First-principles data

Task: estimate the rev-vdW-DF2//r2SCAN+rVV10 result for the reaction NH3 → NH2* + H* (dissociative adsorption) on bare (0001)-oriented α-Al2O3 substrate (surface supercell of 1.37 nm²) (remark: not checked against measurements).
Answer: E_ads before reaction (negative = bound) -1.67 eV, energy of the product relative to the separated reactants -0.83 eV and reaction energy ΔE, separated reactants → product, at the most favorable site found -1.07 eV

Q: What does ωB97M-V/SMD//B3LYP-D4 give for the second transition state in the aqueous cleavage of the Ge-N bond of Ge(OH)3-NHGeH3 (a cluster model of germanium oxynitride) by HF with H3O⁺ (3 further explicit waters, etchant at 1 mol/L, its parts already together, associative path; at this point: Ge-N breaks)?
A: The WBI of the Ge–N bond to the leaving group is 0.08, the IAO net charge q(Ge) of the central atom is 1.84 e and the IAO-derived partial atomic charge on the N being displaced is -0.94 e.

Q: What does RPBE//rev-vdW-DF2 give for Cp adsorbed on Al/Ni-terminated NiAl(110) precovered with 0.6 Ni(Cp) per nm² (A = 1.64 nm²) (remark: the same calculation in rev-vdW-DF2 missed its lab check on clean surfaces; the clean surface's cell may differ in width)?
A: The shift in adsorption energy vs. the clean surface (positive if weaker) is 0.15 eV.

Task: estimate the optB88-vdW//r2SCAN+rVV10 result for the reaction CoCp2 → Co(C5H5)* + C5H5* (CoCp2 = bis(cyclopentadienyl)cobalt) on clean Ru(0001) (supercell area of 1.01 nm²) (remark: r2SCAN+rVV10 missed its lab check on barriers; a higher saddle may lie on the way; an unconfirmed saddle).
Answer: ΔE‡ (from the adsorbed state) 0.57 eV and apparent barrier (transition state vs. separated reactants) -0.99 eV

Task: estimate the HSE06 on r2SCAN geometries result for an O atom (bonded to 1 In and 2 Ga; 3.03 Å from the defect) at an O vacancy holding one H (charge +1; as H on metal; the missing O was bonded to 1 In and 2 Ga; nearest metals Ga at 1.8 Å, In at 1.9 Å, Ga at 2.2 Å, Ga at 3.6 Å and Ga at 3.7 Å) in amorphous InGaZnO_x (In/Ga/Zn molar ratio 1/2/1) (remark: such values missed their lab check; a learned potential made the glass; includes a lasting rearrangement of the glass).
Answer: ¹⁷O QCC (C_Q) 5.18 MHz

Q: What does ωB97M-V//ωB97X-D3(BJ) give for the gas-phase dissociative ionization e⁻ + SiEtCl → SiEt + Cl⁺ + 2 e⁻ (remark: not checked against measurements)?
A: The thermodynamic threshold energy at 0 K is 17.63 eV.

Q: What does r2SCAN+rVV10 give for Ta single atom + 2 V_S (adjacent, both top layer) in free-standing 1H-WS2 monolayer (binding site reached from above, in-plane periodic sheet, 79 atoms per cell excluding the adatom)?
A: The HOMO level, with the atom-side vacuum level as zero is -4.88 eV and the ε_LUMO relative to E_vac on the atom's side is -4.38 eV.

Q: What does r2SCAN on HSE06 geometries give for a vacant phosphorus site in zinc-blende gallium(III) phosphide (charge -2, spin 1/2, about C2 symmetry, nucleus: Ga with 3 P at 2.41 to 2.57 Å and 1 Ga at 2.84 Å, with the most spin, mean of 2 alike) (remark: this charge is never the stable one)?
A: The Voronoi spin population of the atom is 0.154 electrons.

Q: What does r2SCAN+rVV10 give for the non-polar Pbcn phase of HfO2 with 6.25% of the cations replaced by Be and 3.12% of the O sites vacant for charge compensation (no applied stress, one SQS realization with cell contents Hf30Be2O62)?
A: The average Bader charge per Be atom is 1.76 e, the average Bader charge per Hf atom is 2.73 e and the average Bader charge per O atom is -1.38 e.

Task: estimate the optB88-vdW//rev-vdW-DF2 result for the reaction CH3CHCHC* → CH2CHCHC* + H* on Si-terminated ZrSi2(021) (axes c < a < b) (remark: the same calculation in rev-vdW-DF2 missed its lab check).
Answer: E_a from the adsorbed reactant 1.40 eV

Task: estimate the r²SCAN result for a germanium substitutional on silicon next to a vacant nitrogen site in β-trisilicon tetranitride (nitrogen site having 3 silicon neighbours, mean distance 1.74 Å, excess of spin-up over spin-down worth 0 μB at charge +1 and 1 μB at charge 0, charge 0 relaxed to a metastable form) (remark: this method missed its lab check).
Answer: (+1/0) donor level above the valence band 2.76 eV and (+1/0) donor level below the conduction band 2.23 eV

Q: What does PBE0-D3(BJ) on r2SCAN+rVV10 geometries give for the reaction C=C + H2O → C(OH)-CH of one molecule with one C=C bond in a-C:H with 36 at.% H (modeled as C96H54) (at one 1.37 Å bond picked for a low product, with the attacked C bonded to 1 H and 2 C, and the double bond's other C to 3 C at angles of 108° and 127° to the bond) (remark: the same calculation in r2SCAN+rVV10 missed its lab check on reaction energies; the glass is a bond-switching model)?
A: The overall reaction energy from the free gas molecule and guest-free glass to the product (negative if downhill) is -0.93 eV.